First-principles data

Compound; Space group; Functional; Result
Zr6CI14; Cmce; r²SCAN+rVV10; "minimum zirconium–carbon bond distance d_min 2.28 Å; minimum zirconium–iodine bond distance d_min 2.85 Å"
CrNbP; P-62m; DFT-r2SCAN; "minimum chromium–phosphorus bond distance d_min 2.35 Å; minimum niobium–phosphorus bond distance d_min 2.60 Å"
BaY4Ag5; P4/mmm; DFT-r2SCAN; "minimum yttrium–silver bond distance d_min 3.05 Å; minimum barium–silver bond distance d_min 3.55 Å"
LaOTeS2; P4/nmm; DFT-r2SCAN; "minimum lanthanum–oxygen bond distance d_min 2.38 Å; minimum tellurium–sulfur bond distance d_min 2.38 Å"
Ti2AcNaO6; Imm2; DFT-r2SCAN; "minimum titanium–oxygen bond distance d_min 1.90 Å; minimum sodium–oxygen bond distance d_min 2.50 Å; minimum actinium–oxygen bond distance d_min 2.65 Å"
Ni5Zn4Te3O18; C2/c; r²SCAN+U; "minimum zinc–oxygen bond distance d_min 1.89 Å; minimum tellurium–oxygen bond distance d_min 1.90 Å; minimum nickel–oxygen bond distance d_min 1.96 Å"
Bi2RhTi8; C2/m; DFT-r2SCAN; "minimum titanium–rhodium bond distance d_min 2.36 Å; smallest titanium–titanium separation d_min 2.57 Å; minimum titanium–bismuth bond distance d_min 2.86 Å"
Mo6SrSe4S4; P1; DFT-r2SCAN; "minimum molybdenum–sulfur bond distance d_min 2.37 Å; minimum molybdenum–selenium bond distance d_min 2.56 Å; minimum strontium–sulfur bond distance d_min 2.89 Å"
MnMgLa2Se5; Cmc2_1; DFT-r2SCAN; "minimum manganese–selenium bond distance d_min 2.46 Å; minimum magnesium–selenium bond distance d_min 2.65 Å; minimum lanthanum–selenium bond distance d_min 3.05 Å"
CaSnRuO6; P-31c; DFT-r2SCAN; "minimum ruthenium–oxygen bond distance d_min 1.92 Å; minimum tin–oxygen bond distance d_min 2.06 Å; minimum calcium–oxygen bond distance d_min 2.38 Å"
HgAgY2; Fm-3m; DFT-r2SCAN; "minimum yttrium–silver bond distance d_min 3.17 Å; minimum yttrium–mercury bond distance d_min 3.17 Å"
Al4Ni2ScY; Amm2; DFT-r2SCAN; "minimum nickel–aluminum bond distance d_min 2.43 Å; minimum scandium–nickel bond distance d_min 2.69 Å; minimum yttrium–nickel bond distance d_min 2.74 Å"
Ga7Ir4La3; C2/m; DFT-r2SCAN; "minimum iridium–gallium bond distance d_min 2.51 Å; minimum lanthanum–iridium bond distance d_min 2.92 Å"
OsSr2NaO6; P2_1/c; DFT-r2SCAN; "minimum osmium–oxygen bond distance d_min 1.86 Å; minimum sodium–oxygen bond distance d_min 2.26 Å; minimum strontium–oxygen bond distance d_min 2.50 Å"
NaNi(SO4)2; P-3; r²SCAN+U; "minimum sulfur–oxygen bond distance d_min 1.45 Å; minimum nickel–oxygen bond distance d_min 1.98 Å; minimum sodium–oxygen bond distance d_min 2.77 Å"
TeBr2 (tellurium dibromide); P1; r²SCAN+rVV10; minimum tellurium–bromine bond distance d_min 2.53 Å
MgCdO2; R3m; DFT-r2SCAN; "minimum magnesium–oxygen bond distance d_min 1.94 Å; minimum cadmium–oxygen bond distance d_min 2.17 Å"
Y2PtCu3Ga4; P-4m2; DFT-r2SCAN; "minimum copper–gallium bond distance d_min 2.36 Å; minimum platinum–gallium bond distance d_min 2.48 Å; minimum yttrium–copper bond distance d_min 3.13 Å"
Pt4NiV; C2/m; DFT-r2SCAN; "smallest platinum–platinum separation d_min 2.66 Å; minimum nickel–platinum bond distance d_min 2.67 Å; minimum vanadium–platinum bond distance d_min 2.67 Å"
InTlS; P2_1/m; r²SCAN+rVV10; "minimum indium–sulfur bond distance d_min 2.63 Å; minimum thallium–sulfur bond distance d_min 2.93 Å"
CaS2O3·6H2O; P-1; r²SCAN+rVV10; "minimum hydrogen–oxygen bond distance d_min 0.97 Å; minimum sulfur–oxygen bond distance d_min 1.47 Å; smallest sulfur–sulfur separation d_min 2.02 Å; minimum calcium–oxygen bond distance d_min 2.36 Å"
C9H7BrO2; P1; r²SCAN+rVV10; "minimum carbon–hydrogen bond distance d_min 1.08 Å; minimum carbon–oxygen bond distance d_min 1.21 Å; smallest carbon–carbon separation d_min 1.33 Å; minimum carbon–bromine bond distance d_min 1.91 Å"
InMnLaTe3; Cmcm; r²SCAN+rVV10; "minimum manganese–tellurium bond distance d_min 2.70 Å; minimum lanthanum–tellurium bond distance d_min 3.21 Å; minimum indium–tellurium bond distance d_min 3.47 Å"
FePbCs2Br6; Immm; r²SCAN+U+rVV10; "minimum iron–bromine bond distance d_min 2.61 Å; minimum lead–bromine bond distance d_min 2.95 Å; minimum cesium–bromine bond distance d_min 3.93 Å"